Computed values

AsGa$_{2}$In$_{4}$P$_{5}$ (Pm), neutral Ga on the In site (Ga$_\text{In}$) (site 2 of 4), supercell size: 24 atoms by GW (G0W0@r2SCAN) => calculated largest gap near E$_{F}$ 1.266 eV, calculated HOMO-LUMO energy gap ΔE$_{HL}$ 1.266 eV
Al$_{2}$PdPt$_{8}$ (C2/m) by PET-OMat-S (machine-learned potential) => lowest optical-branch frequency at the BZ center (negative for an imaginary mode) 62.88 1/cm
Al$_{3}$NiSc$_{3}$Si$_{2}$, (10$\bar{1}$0)-cut slab, ca. 11 Å thick, in the ordered crystal's own setting, outermost Sc sites occupied by Ti by PBEsol => density of electronic states g(E) within roughly 0.2 eV on either side of the Fermi level 0.568 states/eV per atom
Ge$_{11}$Sn (C2), Sb substituting for Ge (Sb$_\text{Ge}$) (site 4 of 6), 1/22 substitution by r2SCAN => calculated largest gap near E$_{F}$ 0.305 eV, calculated HOMO-LUMO energy gap ΔE$_{HL}$ 0.000 eV
Ti5In2N3 (R-3m), Pb substituting for In, 1 in 8 by PBEsol => energy of substitution 0.71 eV
TiSe2 (Fd-3m), (001) surface, 12.6 Å film by HSE06 => electron affinity χ 5.48 eV
Pd2Au8Ag (C2/m) by PBEsol => bulk modulus B$_{0}$ 175 GPa
Sn5BiSb4 (I4/mmm) by PET-OMat-S (machine-learned potential) => V/N 30.1 Å³ per atom
ordered Na$_{0.8}$Li$_{0.2}$I (R$\bar{3}$m), neutral I vacancy (V$_\text{I}$) (site 1 of 3), relative to the pure elements, supercell of 30 atoms by PBEsol => E$_{form}$ 3.62 eV
DyRuAsO (P4/nmm), (100) surface, 4.0 Å film by r2SCAN => magnetic moment 1.25 μB/atom
Al$_{4}$Ge$_{2}$LaNi (R$\bar{3}$m), (10$\bar{1}$0) face, 5.9 Å thick by PBEsol => density of electronic states g(E) within roughly 0.2 eV on either side of the Fermi level 0.527 states/eV per atom
Ca$_{2}$Cl$_{2}$S (R$\bar{3}$m) by PET-OMat-S+D3(BJ) (machine-learned potential) => bulk modulus B$_{0}$ 27 GPa
ordered Ga$_{0.625}$Al$_{0.375}$P$_{0.625}$As$_{0.375}$ (P1), neutral Ga vacancy (V$_\text{Ga}$) (site 1 of 5), supercell size: 32 atoms by LDA (remark: doubtful: the moment doesn't fit the electron count, so bands are partly filled on this k-mesh) => total spin magnetic moment of the cell 0.594 μ_B, largest local magnetic moment (spin contribution) 0.161 μ_B
AgCNO (P2$_{1}$/m), Se substituting for C (Se$_\text{C}$), 1/8 substitution by r2SCAN+rVV10 => length of lattice vector a 3.411 Å, unit cell dimension b 6.039 Å, c lattice constant 5.571 Å, ⟨d⟩ from the doped site to its 2 NNs 1.682 Å, relative change in volume per atom 2.044 %
La$_{2}$Ni$_{2}$Zn (C2/m) by OFR2 => density of electronic states g(E) within roughly 0.4 eV on either side of the Fermi level 0.793 states/eV per atom
Pd$_{2}$Te$_{3}$ (P$\bar{3}$m1), (10$\bar{1}$0) face, 3.5 Å thick by MACE-MPA-0 (machine-learned potential) => surface formation energy 0.23 J/m²